Simulation summary

We ran r²SCAN on the (0 1 -1) surface plane of RuP3O9 [P-1] (terminated by O over P, from the bulk band edges) and found that its CBM depth below vacuum is 6.52 eV.

When the (0 0 1) surface plane of TaAlCa2O6 [P2_1/c] (terminated by 2 O over AlTa, from the bulk band edges) is calculated with r²SCAN, the CBM depth below vacuum is 1.92 eV.

We ran HSE on the (1 0 0) surface plane of ZnBa2Ge2OS6 [P-42_1m] (terminated by S over Ba, from the bulk band edges) and found that its CBM depth below vacuum is 3.45 eV.

When the (10-13) surface plane of TiBr2 [P-3m1] (terminated by Br over Br, Ti and Br, from the bulk band edges) is calculated with r2SCAN+U+rVV10, the CBM depth below vacuum is 3.57 eV.

When the (1 0 0) surface plane of ordered Ba0.8Sr0.2SnO3 [P4/mmm] (terminated by Ba4SrO5 over Sn5O10, from the bulk band edges) is calculated with r²SCAN, the CBM depth below vacuum is 2.48 eV.

When the (100) surface of monoclinic Dy2O3 [C2/m] (ending in DyO over O, from the bulk band edges) is calculated with r²SCAN (remark: 4f levels left out), the CBM depth below vacuum is 0.15 eV.

We ran HSE on the (-1 1 2) surface plane of Nb3Y11O24 [P1] (terminated by O over 3 O, from the bulk band edges) and found that its CBM depth below vacuum is 2.37 eV.

When the (010) surface of fergusonite LuNbO4 [C2/c] (ending in 2 O over Lu, from the bulk band edges) is calculated with HSE, the CBM depth below vacuum is 3.37 eV.

When the (1 1 0) surface plane of ordered In0.875Al0.125Sb [F-43m] (terminated by In4Sb4 over In3AlSb4, from the bulk band edges) is calculated with r2SCAN+rVV10, the CBM depth below vacuum is 4.40 eV.

When the (1 0 3) surface plane of BiSbSe3 [Pnma] (terminated by Se (out of BiSbSe) over Sb, Se, Bi, Se and Se, from the bulk band edges) is calculated with r2SCAN+rVV10, the CBM depth below vacuum is 4.29 eV.

When the (1 1 0) surface plane of Al2Si2O7 [C2/c] (terminated by O (out of SiO) over Si (out of SiO) and O, from the bulk band edges) is calculated with r²SCAN, the CBM depth below vacuum is 2.20 eV.

We ran HSE on the (102) surface of BaCuTeF [P4/nmm] (ending in CuF over BaTe, from the bulk band edges) and found that its CBM depth below vacuum is 2.18 eV.

When the (01-12) surface plane of Sc4Ba3O9 [R-3m] (terminated by BaO over O, from the bulk band edges) is calculated with r²SCAN, the CBM depth below vacuum is 0.28 eV.

When the (1 1 -2) surface plane of SnCdAg2SeS3 [Cm] (terminated by Ag over S, from the bulk band edges) is calculated with r2SCAN+rVV10, the CBM depth below vacuum is 5.27 eV.

When the (0 1 0) surface plane of CaH6S4O16 [P-1] (terminated by 2 H (out of H2O2) over 2 O (out of H2O2) and O, from the bulk band edges) is calculated with HSE, the CBM depth below vacuum is 1.67 eV.

When the (0 0 1) surface plane of ordered Ge0.75Si0.25 [P-4m2] (terminated by Ge over Ge and Si, from the bulk band edges) is calculated with HSE, the CBM depth below vacuum is 3.89 eV.

When the (011) surface of SiB3 [Imma] (ending in 2 B over SiB3, from the bulk band edges) is calculated with r²SCAN, the CBM depth below vacuum is 4.71 eV.

We ran HSE on the (0 1 0) surface plane of TaMgLaSrO6 [Pc] (terminated by 2 O over SrMgTaO, from the bulk band edges) and found that its CBM depth below vacuum is 1.60 eV.

When the (001) surface of La2GaN3 [C2/c] (ending in N over La, from the bulk band edges) is calculated with HSE, the CBM depth below vacuum is 1.96 eV.

We ran HSE on the (1 0 1) surface plane of GeF2 [P2_12_12_1] (terminated by Ge over F, from the bulk band edges) and found that its CBM depth below vacuum is 1.99 eV.

We ran r²SCAN on the (0 0 1) surface plane of GeTe2O6 [P2_1/c] (terminated by O over Te, from the bulk band edges) and found that its CBM depth below vacuum is 3.06 eV.

We ran r²SCAN on the (110) surface of Sr2AgAuO4 [C2/m] (ending in half a plane of SrAg over O, from the bulk band edges) and found that its CBM depth below vacuum is 0.95 eV.

We ran HSE on the (0 1 3) surface plane of DySBr [Pmmn] (terminated by Br over a half layer of S, Dy and Br, from the bulk band edges) (remark: 4f levels left out) and found that its CBM depth below vacuum is 3.72 eV.

When the (1 0 2) surface plane of NbGd3O7 [P-1] (terminated by O over O and O, from the bulk band edges) is calculated with HSE, the CBM depth below vacuum is 2.92 eV.

We ran r²SCAN on the (1 1 0) surface plane of K3H5P4O14 [C2/c] (terminated by H (out of KHPO2) over a half layer of O, HPO, K, O, O, O, a half layer of O, HPO, KPO2 (out of KHPO2) and O, from the bulk band edges) and found that its CBM depth below vacuum is 0.61 eV.

We ran r2SCAN+rVV10 on the (1 5 2) surface plane of ordered Cd0.2Zn0.8Te0.8Se0.2 [Imm2] (terminated by Zn4Te4 over CdSe, from the bulk band edges) and found that its CBM depth below vacuum is 3.88 eV.

We ran r2SCAN+rVV10 on the (101) surface of AgTa2F12 [P-1] (ending in 2 F over F, from the bulk band edges) and found that its CBM depth below vacuum is 8.07 eV.

We ran r2SCAN+rVV10 on the (110) surface of MnSn4Te5 [I4] (ending in Sn over Te, from the bulk band edges) and found that its CBM depth below vacuum is 3.99 eV.

We ran r²SCAN on the (010) surface of Ca3AlN3 [P21/c] (ending in 2 Ca over Ca, from the bulk band edges) and found that its CBM depth below vacuum is 0.03 eV.

We ran HSE on the (001) surface of orthorhombic Sr2Ge [Pnma] (ending in Sr over Ge, from the bulk band edges) and found that its CBM depth below vacuum is 1.70 eV.

When the (001) surface of LaEr3S6 [P21/m] (ending in S over ErS, from the bulk band edges) is calculated with HSE (remark: 4f levels left out), the CBM depth below vacuum is 3.82 eV.

We ran HSE on the (1 1 0) surface plane of ordered ZnTe0.25Se0.75 [P-43m] (terminated by Zn2TeSe over Zn2Se2, from the bulk band edges) and found that its CBM depth below vacuum is 3.95 eV.